Compound  Case  Theory  Remark  Result
organosilicate glass (SiCOH) with two methyl groups to three Si (modelled as Si27C18O45H54)  one Cl2 molecule  PBE0-D3(BJ) on r²SCAN+rVV10 geometries  not checked against measurements; the glass is a bond-switching model; for the intact gas, which may also react with the glass; in some cells a lower path may be missing, or the top is approximate, as no saddle converged, or what the saddle joins is unconfirmed  median permeation barrier over 5 cells (highest point on the lowest-barrier path through the glass, relative to the free gas) 0.38 eV; diffusion energy barrier ΔE_diff (top of the easiest pathway through the glass, with the lowest-energy site as zero), median value for 5 cells 0.79 eV
a-SiO2 with OH:Si = 1:6 (Si36O75H6 cell)  one CO molecule, permeation bottleneck of one glass cell, within a ring comprising 7 silicon and 7 oxygen atoms, nearest atom of the undisturbed matrix 2.08 Å from the centre, shortest contact 2.45 Å, O to O  PBE0-D3(BJ) on r²SCAN+rVV10 geometries  not checked against measurements; the glass is a bond-switching model  activation energy for permeation, from the gas phase to the top of the easiest path through the glass 1.05 eV; bottleneck energy of the easiest diffusion path through the glass, relative to the most stable site 1.31 eV
low-density amorphous SiO2  one NH3 molecule, closest guest–host pair H···O at 2.28 Å, in one cell's bottleneck centred 2.79 Å from the nearest atom of the glass without the guest  PBE0-D3(BJ) on r²SCAN+rVV10 geometries  not checked against measurements; the glass is a bond-switching model; what the saddle joins is unconfirmed; the top is approximate, as no saddle converged  activation energy for permeation, from the gas phase to the top of the easiest path through the glass -0.20 eV; bottleneck energy of the easiest diffusion path through the glass, relative to the most stable site 0.78 eV
amorphous silicon oxycarbide with 9% C and no H (modelled as Si42C10O64)  one H2O molecule, at one cell's bottleneck, in a ring of 7 Si and 7 O atoms, centred 2.28 Å from the nearest atom of the undisturbed glass, closest contact H to O 1.88 Å  r²SCAN on r²SCAN+rVV10 geometries  not checked against measurements; the glass is a bond-switching model; for the intact gas, which may also react with the glass  activation energy for permeation, from the gas phase to the top of the easiest path through the glass 0.30 eV; bottleneck energy of the easiest diffusion path through the glass, relative to the most stable site 0.98 eV
amorphous Ga2O3  one H2 molecule, at one cell's bottleneck, in a ring of 4 Ga and 4 O atoms, centred 1.98 Å from the nearest atom of the undisturbed glass, closest contact H to O 1.89 Å  r²SCAN+rVV10  not checked against measurements; a learned potential made the glass; for the intact gas, which may also react with the glass  activation energy for permeation, from the gas phase to the top of the easiest path through the glass 1.48 eV; ZPE correction to the permeation barrier 0.20 eV
Si30C10O55H30 supercell representing OSG (SiCOH) with 1 terminal methyl per 3 Si  one HF molecule, closest guest–host pair F···H at 2.10 Å, in one cell's bottleneck centred 1.83 Å from the nearest atom of the glass without the guest  rev-vdW-DF2 on r²SCAN+rVV10 geometries  not checked against measurements; the glass is a bond-switching model; the gas only turns or shifts at the saddle; a lower path may be missing  activation energy for permeation, from the gas phase to the top of the easiest path through the glass 0.00 eV; bottleneck energy of the easiest diffusion path through the glass, relative to the most stable site 0.45 eV
OSG (SiCOH) with one methyl group per Si atom (modeled as Si22C22O33H66)  one N2 molecule  r²SCAN+rVV10  not checked against measurements; the glass is a bond-switching model; in some cells what the saddle joins is unconfirmed, or a lower path may be missing, or the top is approximate, as no saddle converged, or the gas only turns or shifts at the saddle, or one of the path's saddles is unconfirmed, so the barrier may be too low  median permeation barrier over 5 cells (highest point on the lowest-barrier path through the glass, relative to the free gas) 0.20 eV; E_top − E_gas for permeation, ZPE included (highest point of the easiest path through the glass above the free-gas level, 5-cell median) 0.23 eV; diffusion energy barrier ΔE_diff (top of the easiest pathway through the glass, with the lowest-energy site as zero), median value for 5 cells 0.42 eV; median ZPE-corrected diffusion barrier over 5 cells, from the most stable site to the highest point of the easiest path through the amorphous network 0.43 eV
P2O5-SiO2 glass with an atomic ratio Si:P of 8:1 (model composition Si32P4O74)  one CH4 molecule, closest guest–host pair H···O at 2.08 Å, in one cell's bottleneck centred 2.08 Å from the nearest atom of the glass without the guest  r²SCAN+rVV10  not checked against measurements; the glass is a bond-switching model  activation energy for permeation, from the gas phase to the top of the easiest path through the glass 1.14 eV; bottleneck energy of the easiest diffusion path through the glass, relative to the most stable site 1.48 eV; ZPE correction to the permeation barrier 0.13 eV
amorphous sp²-bonded BN  one Xe atom, at one cell's bottleneck, in a ring of 9 B and 9 N atoms, centred 1.52 Å from the nearest atom of the undisturbed glass, closest contact Xe to B 2.63 Å  rev-vdW-DF2 on r²SCAN+rVV10 geometries  not checked against measurements; the glass is a bond-switching model; bonds of the glass change  activation energy for permeation, from the gas phase to the top of the easiest path through the glass 4.63 eV; bottleneck energy of the easiest diffusion path through the glass, relative to the most stable site 4.74 eV
a-HfO2  one Ne atom, at the bottleneck of one simulation cell, within a ring of 4 Hf and 4 O, centered 1.47 Å from the nearest atom of the unperturbed glass, shortest contact Ne···O 2.12 Å  rev-vdW-DF2 on r²SCAN+rVV10 geometries  not checked against measurements; a learned potential made the glass; bonds of the glass change  activation energy for permeation, from the gas phase to the top of the easiest path through the glass 3.09 eV; bottleneck energy of the easiest diffusion path through the glass, relative to the most stable site 2.87 eV
non-crystalline SiCN hydrogenated to 39 at.% H (cell formula Si36N22C28H54)  one H2 molecule, at the bottleneck of one cell, ring of 12 Si, 5 C and 7 N atoms, centered 1.75 Å from the nearest atom of the unperturbed glass, shortest contact H–H 1.87 Å  r²SCAN+rVV10  not checked against measurements; the glass is a bond-switching model  activation energy for permeation, from the gas phase to the top of the easiest path through the glass 0.65 eV; bottleneck energy of the easiest diffusion path through the glass, relative to the most stable site 0.77 eV; ZPE correction to the permeation barrier 0.11 eV
amorphous silicon nitride with 20 at.% incorporated H (SiN:H, simulated as Si44N62H26)  one NH3 molecule, at the limiting constriction of one model cell, a ring with 7 Si and 7 N, centered 1.45 Å from the closest atom of the gas-free glass, tightest contact H–H at 1.67 Å  r²SCAN on r²SCAN+rVV10 geometries  not checked against measurements; the glass is a bond-switching model; bonds of the glass change; for the intact gas, which may also react with the glass; a lower path may be missing  activation energy for permeation, from the gas phase to the top of the easiest path through the glass 2.88 eV